Computed values

We ran r2SCAN-L on the Pd3Al (101) surface (space group I4/mcm) (6.7 Å film) and found that its density of states within about 0.2 eV of the Fermi level is 0.391 states/eV per atom.

When the VHf2NbC4 (010) surface (space group C2/m) (7.9 Å film) is calculated with r²SCAN, the density of states within about 0.2 eV of the Fermi level is 0.275 states/eV per atom.

We ran GGA-PBEsol on the YTiIr2Al (100) surface (space group I-4m2) (4.0 Å film) (remark: doubtful) and found that its density of states within about 0.2 eV of the Fermi level is 0.755 states/eV per atom.

We ran GGA-PBEsol on the PbNbF6 (001) surface (space group Fm-3m) (8.8 Å film) (remark: doubtful: a missing or small moment may come from starting with too little spin, or none) and found that its density of states within about 0.2 eV of the Fermi level is 1.761 states/eV per atom.

We ran r²SCAN on a (10-10) thin film of RuZn2Si (about 10 Å thick (on the ordered crystal's own axes), with Rh for the outermost Ru) (remark: doubtful) and found that its density of states within about 0.2 eV of the Fermi level is 0.313 states/eV per atom.

When Ti5NiGa4 (space group P4/mmm) is calculated with HSE, the density of states within about 0.2 eV of the Fermi level is 0.564 states/eV per atom.

When AgCu7 (space group I4/mmm) is calculated with DFT-LDA, the density of states within about 0.2 eV of the Fermi level is 0.298 states/eV per atom.

When the TiAlNb2C4 (010) surface (space group C2/m) (6.2 Å film) is calculated with HSE, the density of states within about 0.2 eV of the Fermi level is 0.250 states/eV per atom.

We ran vdW-DF3-opt2 on a (11-20) thin film of Ag3Al (about 9 Å thick) and found that its density of states within about 0.2 eV of the Fermi level is 0.317 states/eV per atom.

We ran r²SCAN on the (110) surface of CrTaC2 (space group P4/mmm) (6.5 Å film) and found that its density of states within about 0.2 eV of the Fermi level is 0.513 states/eV per atom, its spin polarisation near the Fermi level is 58.42 % and its largest spin moment on one atom is 2.501 μB.

When the (110) surface of La4YSe5 (space group I4/mmm) (8.9 Å film) is calculated with GGA-PBEsol, the density of states within about 0.2 eV of the Fermi level is 0.516 states/eV per atom.

We ran r2SCAN+SOC on IrPd2Sn4 (space group R-3m) and found that its density of states within about 0.2 eV of the Fermi level is 0.332 states/eV per atom.

When Hf3WC4 (space group C2/m) is calculated with r2SCAN-L, the density of states within about 0.2 eV of the Fermi level is 0.291 states/eV per atom.

We ran GGA-PBEsol on the Fe3AlSi2 (110) surface (space group P4/mmm) (3.9 Å film) and found that its density of states within about 0.2 eV of the Fermi level is 1.114 states/eV per atom, its spin polarisation near the Fermi level is -62.96 % and its largest spin moment on one atom is 1.694 μB.

When an atomically thin sheet of TiTe5 (space group Cmcm) (2 layers) is calculated with rVV10, the density of states within about 0.2 eV of the Fermi level is 0.146 states/eV per atom.

When the (11-20) surface of YHfP2 (space group R-3m) (5.7 Å film) is calculated with HISS+SOC, the density of states within about 0.2 eV of the Fermi level is 0.242 states/eV per atom.

We ran r²SCAN on the (11-20) surface of VO (space group R-3m) (7.9 Å film) (remark: doubtful) and found that its density of states within about 0.2 eV of the Fermi level is 0.409 states/eV per atom, its spin polarisation near the Fermi level is 97.22 % and its largest spin moment on one atom is 2.267 μB.

We ran r²SCAN on the Ir2Si (001) surface (space group Pnma) (11.5 Å film) and found that its density of states within about 0.2 eV of the Fermi level is 0.590 states/eV per atom.

When the AuAgIn (110) surface (space group I4mm) (10.1 Å film) is calculated with HSE, the density of states within about 0.2 eV of the Fermi level is 0.254 states/eV per atom.

We ran GGA-PBEsol on the Ti2Se3 (010) surface (space group P2_1/m) (8.8 Å film) and found that its density of states within about 0.2 eV of the Fermi level is 0.546 states/eV per atom.

When the Mg2ZnSi (010) surface (space group Amm2) (9.7 Å film) is calculated with BLYP (remark: doubtful), the density of states within about 0.2 eV of the Fermi level is 0.331 states/eV per atom.

We ran r2SCAN+D3(BJ)-ATM on the RuIrCu (001) surface (space group P4/nmm) (10.8 Å film) and found that its density of states within about 0.2 eV of the Fermi level is 0.992 states/eV per atom.

When the LaPt3Sb (100) surface (space group I4mm) (10.4 Å film) is calculated with GGA-PBEsol, the density of states within about 0.2 eV of the Fermi level is 0.531 states/eV per atom.

We ran WC on the LaPt (110) surface (space group Fm-3m) (16.8 Å film) and found that its density of states within about 0.2 eV of the Fermi level is 0.599 states/eV per atom.